- orthorhombic strontium orthogermanate (Sr₂GeO₄) [Pna2₁], Caᵢ: r²SCAN (remark: with the framework broken) binding energy of an extra calcium atom to the host lattice -0.85 eV